Calculated properties

According to r²SCAN, YPt4CuGa2 (space group R-3m, #166) has an elastic shear modulus of 43.6 GPa, a Young's modulus of 119 GPa, a Poisson's ratio of 0.37, a theoretical density of 13.4 g cm⁻³, a modulus of hydrostatic compression of 140 GPa and an A^U of 0.93.

According to r²SCAN, PrCuIn (space group P-62m, #189) has an elastic shear modulus of 30.7 GPa, a Young's modulus of 80.7 GPa, a Poisson's ratio of 0.31, a theoretical density of 7.74 g cm⁻³, a modulus of hydrostatic compression of 72.3 GPa and an A^U of 1.3.

At the r²SCAN level, MgInF6 (space group Fm-3m, #225) shows an elastic shear modulus of 21.6 GPa, a Young's modulus of 59.0 GPa, a Poisson's ratio of 0.36, a theoretical density of 3.21 g cm⁻³, a modulus of hydrostatic compression of 72.7 GPa and an A^U of 8.7.

At the r²SCAN level, Zr3Rh2PdZnIn2 (space group Amm2) shows an elastic shear modulus of 48.1 GPa, a Young's modulus of 129 GPa, a Poisson's ratio of 0.34, a theoretical density of 8.85 g cm⁻³, a modulus of hydrostatic compression of 136 GPa and an A^U of 0.77.

At the r²SCAN level, SrCaAg2P2 (space group P-3m1, #164) shows an elastic shear modulus of 38.8 GPa, a Young's modulus of 97.1 GPa, a Poisson's ratio of 0.25, a theoretical density of 5.09 g cm⁻³, a modulus of hydrostatic compression of 60.9 GPa and an A^U of 0.44.

According to r²SCAN, MgSc2HfN4 (space group P2/m, #10) has an elastic shear modulus of 165 GPa, a Young's modulus of 394 GPa, a Poisson's ratio of 0.19, a theoretical density of 6.44 g cm⁻³, a modulus of hydrostatic compression of 212 GPa and an A^U of 0.09.

At the r²SCAN+rVV10 level, Sr3CaRh (space group C222_1, #20) shows an elastic shear modulus of 9.9 GPa, a Young's modulus of 25.0 GPa, a Poisson's ratio of 0.26, a theoretical density of 3.26 g cm⁻³, a modulus of hydrostatic compression of 17.3 GPa and an A^U of 0.55.

At the r²SCAN level, Eu2O2Te (space group I4/mmm) shows an elastic shear modulus of 22.8 GPa, a Young's modulus of 60.0 GPa, a Poisson's ratio of 0.32, a theoretical density of 7.27 g cm⁻³, a modulus of hydrostatic compression of 51.0 GPa and an A^U of 1.8.

According to r²SCAN, Sc4PdZn2Al (space group R-3m, #166) has an elastic shear modulus of 45.9 GPa, a Young's modulus of 118 GPa, a Poisson's ratio of 0.28, a theoretical density of 4.97 g cm⁻³, a modulus of hydrostatic compression of 90.0 GPa and an A^U of 1.2.

According to r²SCAN+rVV10, TlYGeCl6 (space group P312, #149) has an elastic shear modulus of 4.9 GPa, a Young's modulus of 13.7 GPa, a Poisson's ratio of 0.38, a theoretical density of 3.51 g cm⁻³, a modulus of hydrostatic compression of 16.5 GPa and an A^U of 4.4.

At the r²SCAN level, Ti4NiAg (space group P4/mmm, #123) shows an elastic shear modulus of 55.7 GPa, a Young's modulus of 146 GPa, a Poisson's ratio of 0.31, a theoretical density of 6.27 g cm⁻³, a modulus of hydrostatic compression of 131 GPa and an A^U of 1.0.

At the r²SCAN level, BaRhPt2In4 (space group R-3m) shows an elastic shear modulus of 29.8 GPa, a Young's modulus of 78.3 GPa, a Poisson's ratio of 0.31, a theoretical density of 9.78 g cm⁻³, a modulus of hydrostatic compression of 64.3 GPa and an A^U of 3.2.